Computed values

Formula	Space group	Case	Method	Remark	Result
Cu3Au2Sn	C2/m	-3% biaxial strain in the (010) plane	PBEsol	-	computed VBM–CBM gap 0.00 eV
TiCaK2S4	P2/m, no. 10	-	r2SCAN	-	hole eff. mass (directional harmonic avg.) 0.530 mₑ
GaNiPtLa	R3m, no. 160	-	HSE06	-	computed VBM–CBM gap 0.00 eV
Ga3AlP2Bi2	R3m, no. 160	-	r²SCAN+SOC	-	formation energy -0.13 eV per atom
Al2Se5	I4/m	-	PBEsol	-	total (electronic + ionic) dielectric constant 19.6
PdHfMg	P4/nmm, no. 129	-	SevenNet-l3i5 (machine-learned potential)	-	volume 19.0 Å3/atom
IrAl	P4/mmm	-	r2SCAN	-	volume 13.4 Å3/atom
SnPb5S5Se	P3m1, no. 156	+1.2% (0001) biaxial strain	PBEsol	without LO-TO splitting	highest optical phonon frequency at Γ 228 cm⁻¹